We ran HSE06 on r2SCAN geometries on an O atom (bonded to 1 In, 1 Ga and 1 Zn; 3.20 Å from the defect) at an O vacancy holding one H (charge +1; as H on metal; the missing O was bonded to 2 Ga and 1 Zn; nearest metals Ga at 1.8 Å, Zn at 2.1 Å, Ga at 2.3 Å, Zn at 2.9 Å and In at 3.2 Å) in amorphous In-Ga-Zn oxide (In:Ga:Zn = 2:1:2) (remark: such values missed their lab check; a learned potential made the glass) and found that its ¹⁷O quadrupolar coupling constant C_Q is 4.26 MHz.
We ran r2SCAN + Boltzmann transport with a constant relaxation time on Zr3AlN (Cmcm) (r2SCAN structure, axes a < c < b) (remark: this method missed its lab check on Hall coefficients for a constant mean free path; so anisotropic that a polycrystal's value can lie far from the mean) and found that its ordinary RH at 295 K (H ∥ a, low-field limit, negative if electron-like) is 10.6 ×10⁻¹⁰ m³/C, its ordinary RH (B ∥ b, B → 0, 295 K) is 0.789 ×10⁻¹⁰ m³/C, its normal Hall coefficient at 295 K in a weak magnetic field parallel to c (negative for n-type conduction) is -2.83 ×10⁻¹⁰ m³/C and its ordinary Hall coefficient R0 in the weak-field limit at 295 K, averaged over directions (negative for electron-like carriers) is 2.86 ×10⁻¹⁰ m³/C.
We ran PBEsol ΔSCF on r2SCAN geometries on Cu on B's site in BN (F-43m) (charge -2, atom: N with 3 B at 1.48 Å and 1 Cu at 1.83 Å, 1.8 Å from the defect) (remark: such values missed their lab check) and found that its ΔBE(N 1s) vs. defect-free bulk is -2.73 eV.
We ran LAK with a full core hole on r2SCAN geometries on an O atom (neighbours Ga at 1.91 Å (which has 5 O), Zn at 1.94 Å (4 O), In at 2.02 Å (5 O)) in amorphous InGaZnO_x (In/Ga/Zn molar ratio 1/3/2) (no defects, quench #1, broadening = 1 eV, energy calibrated to expt. ZnO peak) (remark: not checked against measurements; a learned potential made the glass) and found that its O K-edge XANES peak height (absolute cross section, peak 1 of 2) is 0.79 Mb and its absolute height of the 2nd of 2 peaks in the oxygen K-edge absorption spectrum is 0.80 Mb.
We ran LC-ωPBE-D3(BJ)/SMD//B3LYP-D4 on the aqueous cleavage of the Si-O bond of Si(OH)2-O in the ring Si(OH)2O(SiH2O)3 (a cluster model of SiO2) by OH⁻ (3 additional explicit water molecules, 1 M etchant, associative mechanism) (remark: this method missed its lab check; the change with temperature is unreliable) and found that its log10 of the reaction rate per bond in 1/s from the Eyring equation at 80 °C with 1 M etchant is 2.3.
When a surface Hf atom (bonded to 6 O and N; 1.6 Å below the surface's top heavy atom; one of 4 alike) of aminated monoclinic HfO2(001), with 3.8 bridging NH2 and 3.8 bridging OH per nm² is calculated with PBEsol ΔSCF on r2SCAN+rVV10 geometries (remark: its lab check passed, but had no case like this; the surface is metastable, as it has a lower form; less sure for a transition metal in a compound), the binding energy offset of the hafnium 4f7/2 photoemission peak from the substrate's own peak is 0.02 eV.
We ran PBEsol on silicon carbide (P6₃mc, no. 186) (4H phase, isotropic tensile stress) (remark: not checked against measurements) and found that its theoretical isotropic tensile strength σth (first peak in true stress) is 38.9 GPa and its nominal mean linear strain at the stress peak is 16 %.
When the reaction O-H* + Ru(EtCp)2 → O-Ru(EtCp)* + EtCpH (Ru(EtCp)2 = bis(ethylcyclopentadienyl)ruthenium) at a full inhibitor layer of butanethiol (bound by BuSH + OH* → C4H9S* + H2O; 3.0 per nm²), less one molecule per cell, on hydroxylated m-ZrO₂(1̄11) with 4.5 × 10¹⁴ bridging OH/cm² (1.33 nm² of surface per supercell) is calculated with rev-vdW-DF2//r2SCAN+rVV10 (remark: not checked against measurements; from a constrained structure, not a true saddle), the saddle-point energy relative to the isolated reactants is 1.58 eV, the activation barrier from the adsorbed state is 2.54 eV and the ETS(inhibited) − ETS(uninhibited), each at its best site is 0.69 eV.
We ran r²SCAN on iron interstitial at the extrinsic Frank partial in silicon (Fd3̄m, no. 227) (Burgers vector 1/3⟨111⟩, line along ⟨110⟩, fault plane (111), core structure: 5/7 ring, with every atom fourfold, one defect per 15.4 Å of line) (remark: this method missed its lab check; an electronic state is unsure) and found that its defect–dislocation binding energy at EF = EV + 0.16 eV, positive for attraction is 0.62 eV and its defect–dislocation binding energy at EF = EV + 0.42 eV, positive for attraction is 0.53 eV.
When C16 Zr₂Rh (geometry optimized at the r²SCAN level) is calculated with r2SCAN + Boltzmann transport with a constant mean free path (remark: this method missed its lab check; the lattice has imaginary phonons at 295 K in one or more functionals; the bands' parts of the mean Hall coefficient nearly cancel, so unequal scattering could change even its sign), the ordinary RH at 295 K (H ∥ a, low-field limit, negative if electron-like) is 1.15 ×10⁻¹⁰ m³/C, the normal Hall coefficient at 295 K in a weak magnetic field parallel to c (negative for n-type conduction) is -1.26 ×10⁻¹⁰ m³/C and the ordinary Hall coefficient R0 in the weak-field limit at 295 K, averaged over directions (negative for electron-like carriers) is 0.349 ×10⁻¹⁰ m³/C.
When a free-standing (110) film of 8 cation layers cut from monoclinic (P21/c) Hf0.5Zr0.5O2 (Hf and Zr in alternate planes, with 3 H2O taken up on each face per 38 Å² cell) is calculated with r2SCAN+rVV10 (remark: not checked against measurements; sensitive to the arrangement of H; the k-mesh can miss a band edge), the ionization energy of the surface with the higher vacuum level is 6.25 eV, the ionization energy of the surface with the lower vacuum level is 6.14 eV, the depth of the conduction band minimum below the higher of the two surface vacuum levels is 1.75 eV, the EA (lower-vacuum-level face) is 1.64 eV and the calculated bandgap energy (counting any surface states) is 4.5 eV.
We ran ωB97M-V//ωB97X-D3(BJ) on gas-phase fragmentation of the TeO⁻ anion to Te⁻ and atomic O (remark: not checked against measurements) and found that its D(0 K) is 3.40 eV.
When Ti(N(CH₃)₂)(NH₃)* on N–Ti-terminated TiN(100) is calculated with rev-vdW-DF2, the net adsorbate charge (Bader partitioning of the electron density) is 0.40 e, the adsorption-induced work function change at a coverage of one adsorbate per 1.07 nm² is -0.79 eV and the highest harmonic vibrational frequency of the adsorbate is 3370 cm^-1.
When the nitrogen-on-oxygen substitutional defect in amorphous indium-gallium-zinc oxide (In:Ga:Zn molar ratio of 10:1:1) (fourfold O site in the pristine host with Zn at 2.03 Å and In at 2.13, 2.16 and 2.37 Å, EF = EC, ½N₂ and ½O₂ as references) is calculated with DD-PBE0 (remark: a learned potential made the glass; not checked against measurements, and a related check on crystals missed; a single hole may be bound too weakly; one site in one model), the E^f (q = 0) is 4.56 eV.
We ran PBE0-D3(BJ) on gaseous SiH2(NCMe) (NCMe: acetonitrile) and found that its permanent dipole moment is 7.08 D, its ε_HOMO is -5.19 eV, its calculated E_gap (HOMO-LUMO) is 4.43 eV, its zero point energy is 162.1 kJ/mol, its standard molar entropy at 298 K is 321 J/(mol K) and its harmonic ν̃ of the most intense IR band is 2044 cm^-1.
We ran r2SCAN+rVV10//rev-vdW-DF2 on the bond scission of adsorbed AlH(CH₃)F that gives AlHF* and CH₃* on the Al-terminated (100) surface of RuAl (remark: this method puts whole depositions too far uphill) and found that its ΔrE for separately adsorbed species is 0.98 eV.
When gaseous AsH2(SiH3)⁺ (doublet, cation of: (silyl)arsine) is calculated with ωB97X-D3(BJ), the ZPE is 1.100 eV, the lowest harmonic vibrational frequency is 101 cm^-1 and the highest harmonic vibrational frequency is 2385 cm^-1.
When the asymmetric 53° grain boundary (12 -10 -2 3)/(-4 -6 10 13) in hcp Ru with interstitial C (MLIP stability rank 37/123 (rank 1 most stable), solute coverage 0.77 atoms/nm²) is calculated with PBEsol (remark: not checked against measurements), the solute segregation energy with respect to the most stable solute site in bulk Ru (negative for attraction) is -0.68 eV.
When the reaction Co(iPr-dad)2(g) + 2 SiH2I2(g) → CoSi2(s) + 3 CH3CCH(g) + 2 CH3CN(g) + 1/2 C2H4(g) + 2 HCN(g) + 5 H2(g) + 4 HI(g) (iPr-dad: 1,4-diisopropyl-1,4-diazabutadiene) is calculated with ωB97M-V with measured sublimation enthalpies and rev-vdW-DF2's formation energy of the solid (remark: this method missed its lab check), the heat of reaction at 298 K (ΔH) is 11.60 eV.
We ran HSE06 on r2SCAN geometries on a Ga atom (neighbours O at 1.80, 1.87 and 1.92 Å; H at 1.58 Å; nearest metal Zn at 2.93 Å; 1.58 Å from the defect) at an O vacancy holding one H (charge 0; as H on metal; the missing O was bonded to 3 In and 1 Ga; nearest metals Ga at 2.2 Å, In at 2.4 Å, In at 2.5 Å, In at 2.6 Å and Zn at 3.1 Å) in amorphous InGaZnO_x (In/Ga/Zn molar ratio 1/2/1) (remark: a learned potential made the glass; it may ionize in a larger cell; this form is never the stable one in HSE06) and found that its local s spin magnetization inside the PAW sphere is 0.004 electrons, its p component of the local spin magnetization in the PAW sphere is 0.008 electrons and its nd↑ − nd↓ in the atom's PAW sphere is 0.001 electrons.
When the reaction O-H* + HfCp(OMe)3 → O-Hf(OMe)3* + CpH (HfCp(OMe)3 = (cyclopentadienyl)trimethoxohafnium) on β-Si3N4(0001) with 6.0 OH and 6.0 NH per nm² (1.50 nm² cell, gas at 10 Pa) is calculated with transition-state theory on ωB97M-V//r2SCAN+rVV10 (remark: r2SCAN+rVV10 missed its lab check on sticking probabilities; a higher saddle may lie on the way; the slab has a lower form; with estimated vibrations), the log10 k_fwd (k_fwd in s⁻¹, adsorbed reactant) at 250 °C is 1.8.
When the reaction WF₅(NCO)(g) → WF₅(g) + NCO(g) is calculated with B2GP-PLYP-D3(BJ)//ωB97X-D3(BJ) (remark: not checked against measurements), the BDE at 0 K is 3.95 eV.
When a shorted MIM structure with ruthenium-terminated RuAl(001) plates and a (001)-oriented P4mm PbTiO₃ insulator (thickness 17 cation planes, terminated by PbO, RuAl in the CsCl structure strained to match the ferroelectric, abrupt junctions, single-domain state, plane 1 at the interface that P points away from) is calculated with r2SCAN+rVV10 (remark: not checked against measurements; the electrode is strained by up to 8.0%), the N(EF) in cation plane 13 is 0.00013 per eV per cation, the N(EF) in cation plane 14 is 0.0013 per eV per cation, the N(EF) in cation plane 15 is 0.0074 per eV per cation, the N(EF) in cation plane 16 is 0.030 per eV per cation and the N(EF) in cation plane 17 is 0.23 per eV per cation.
We ran r2SCAN+rVV10//rev-vdW-DF2 on the reaction 2 NiCp2(g) + SiH3CH3(g) → Ni2Si(s) + 4 CpH(g) + 1/2 C2H4(g) (remark: this method missed its lab check, putting depositions too far uphill) and found that its electronic energy change of the reaction, ΔE is -1.82 eV, its free energy change of the reaction at 200 °C, 1 bar of each gas is -2.69 eV, its free energy change of the reaction at 300 °C, 1 bar of each gas is -2.90 eV and its free energy change of the reaction at 400 °C, 1 bar of each gas is -3.10 eV.